DFT results

1. the reaction CH3CH(CH3)OH* → CH3C(CH3)OH* + H* on Ru(0001) precovered with 1.3 hfac per nm², 1.59 nm² cell, hfac: hexafluoroacetylacetonate: RPBE//rev-vdW-DF2 (remark: the clean surface's cell may differ in width) ΔE_TS relative to the clean surface (gas-phase reference for both) -0.14 eV
2. reaction MoH2Cp2* → MoH2(Cp)* + (Cp)* on Mo(110) precovered with 11.4 NH per nm², in-plane cell area 1.75 nm²: r2SCAN+rVV10//rev-vdW-DF2 (remark: the same calculation in rev-vdW-DF2 missed its lab check on clean surfaces' barriers; the clean surface was searched harder than the layer; it binds differently on the clean surface) ΔE_TS relative to the clean surface (gas-phase reference for both) 5.64 eV
3. reaction Rh(EtCp)(cod)* → Rh(cyclo[CCH2CH2CHCHCH2CH2CH])(EtCp)* + H* on Rh(211) precovered with 7.9 O per nm², 1.78 nm² cell, cod: 1,5-cyclooctadiene: RPBE//rev-vdW-DF2 (remark: the layer rearranges into a higher form than its reference, and a lower one may exist; it binds differently on the clean surface) ΔE_TS relative to the clean surface (gas-phase reference for both) 1.48 eV
4. reaction Ir(hfac)(CO)2* → Ir(hfac)(CO)* + CO* on Ir(211) precovered with 7.7 NH per nm², 1.82 nm² cell, hfac: hexafluoroacetylacetonate: r2SCAN+rVV10//rev-vdW-DF2 (remark: the same calculation in rev-vdW-DF2 missed its lab check on clean surfaces' barriers; it binds differently on the clean surface; the top lies below the separated reactants or products) ΔE_TS relative to the clean surface (gas-phase reference for both) 2.79 eV
5. surface reaction Ni(CH₂CHCH₂)₂(ads) → Ni(CH₂CHCH₂)(CH₂CHCH)(ads) + H(ads) on Ni/Si-terminated NiSi(111) initially covered with N(CH₃)₂ at 2.6 per nm², in-plane cell area 1.16 nm²: optB88-vdW//rev-vdW-DF2 (remark: the same calculation in rev-vdW-DF2 missed its lab check on clean surfaces' barriers; the layer rearranges into a higher form than its reference, and a lower one may exist; it binds differently on the clean surface) ΔE_TS relative to the clean surface (gas-phase reference for both) 1.20 eV